First-principles data

## CrMn₇BeAl₃B₈ (No. 25)
r2SCAN results
theoretical density: 5.50 g/cc
energy above the lowest-energy combination of other phases: 46 meV per atom
electronic density of states at the Fermi level N(EF): 0.44 per eV per atom

## FeV₂O₅ (iron vanadium oxide) (No. 2)
r2SCAN+U results
cell volume per atom: 12 Å^3/atom

## CoNiAs (cobalt nickel arsenide) (No. 63)
r2SCAN results
cell volume per atom: 12 Å^3/atom

## Mg₃TiSe₅ (magnesium titanium selenide) (No. 11)
PET-MAD, harmonic, on a structure that the potential relaxed and DFT didn't results
lowest Γ-point optical phonon frequency from a machine-learned potential (negative if imaginary): 16 cm^-1
MLIP highest zone-center phonon frequency without the non-analytical correction: 340 cm^-1
lowest cell-doubling zone-boundary phonon frequency (MLIP, imaginary modes shown as negative): 7 cm^-1
most negative phonon frequency (MLIP, 0 if no imaginary modes): 0 cm^-1
maximum phonon frequency (machine-learning potential): 343 cm^-1
average vibrational frequency calculated with a machine-learned force field: 163 cm^-1

## Mg₄VO₅ (magnesium vanadium oxide) (No. 166)
r2SCAN with spin-orbit coupling in second variation results
magnetocrystalline anisotropy constant K (r2SCAN): 0.03 MJ/m³
magnetic anisotropy energy (MAE) per magnetic atom calculated with the r²SCAN functional: 0.018 meV
orbital magnetic moment of the most magnetic atom (r2SCAN): -0.023 μB

## ScMnC₂ (scandium manganese carbide) (No. 194)
r2SCAN results
shear modulus of elasticity: 128 GPa
elastic modulus (E): 309 GPa

## NiBTe₃ (No. 139)
r2SCAN+rVV10 results
magnetic moment: 0.0 μB/atom

## CoGaSe₃ (cobalt gallium selenide) (No. 36)
r2SCAN+rVV10 results
ΔHf: -0.5 eV atom⁻¹